[r2SCAN+rVV10 on r2SCAN geometries] single Mg impurity atom in densified SiO2 glass, Fermi level in the centre of the gap (remark: not checked against measurements; the glass is a bond-switching model): preferred charge state = 2 e
[HSE06 on r2SCAN geometries] cubic silicon (Si) in Fd-3m, vanadium impurity on a silicon site at a pure-edge Lomer dislocation, Burgers vector 1/2⟨110⟩, line along ⟨110⟩, glide plane (001), core structure: 5/7 ring, one defect per 15.4 Å of line (remark: not checked against measurements; the crystal between the cell's cores is strongly sheared): thermodynamically stable defect charge state at the core, midgap Fermi level = -1 e, ground-state charge of the defect in bulk material away from the dislocation, EF at the middle of the band gap = -1 e, Fermi level above the bulk VBM at which the defect in the bulk changes between charge states 0 and -1 = 0.23 eV
[r2SCAN+rVV10 on r2SCAN geometries] an extra Ru atom in amorphous Zn2SiO4, Fermi level at mid-gap (remark: not checked against measurements; a learned potential made the glass): preferred charge state = 2 e
[PBEsol on r2SCAN geometries] interstitial Y impurity in carbon-doped silicon oxide (SiCOH) with 2 CH3 per 3 Si, Fermi level in the centre of the gap (remark: not checked against measurements; the glass is a bond-switching model; a higher charge may be more stable): preferred charge state = 1 e